DFT results

Crystal; Space group; System; Functional; Result
Al1 Cu3 Ga2 Te6; Cm; Cm-ordered, unlike-pair fraction 53%; r2SCAN; average volume per atom 27.4 A^3/atom
Sc3O; P6322; +0.5% biaxial strain in the (0001) plane; PBEsol; average volume per atom 17.4 A^3/atom
Be1 Ge1 Li1 Na1 Se4; I-4; -; LDA; average electron effective mass 0.60 m_e
C1 Cl3 F3 Ge1; C2/m; -; GW (G0W0 from r2SCAN); calculated E_gap 8.74 eV